We ran r2SCAN on Na3LiSr2O4 (Cm) (+2% biaxial strain in the (100) plane, other dimensions held) (remark: without LO-TO splitting) and found that its top optical phonon is 461 cm⁻¹.